Na₃BiO₄ (P2/c) | DFT (LDA) (remark: doubtful: it includes the strain energy of another functional's geometry) | ΔHf -1.64 eV atom⁻¹; vs measured: formation enthalpy -288 kcal/mol (298 K)
BaPtZn3 (Cmc21) | hybrid DFT (HSE06) (remark: doubtful: it includes the strain energy of another functional's geometry) | ΔHf -0.44 eV atom⁻¹
RhBiS₂ (R-3m) | PET-OMat-S (machine-learned potential) | ΔHf -0.36 eV atom⁻¹
Ca₂HfIr₃ (P6₃/mmc) | rMS-RPBEl (remark: doubtful: it includes the strain energy of another functional's geometry) | ΔHf -0.49 eV atom⁻¹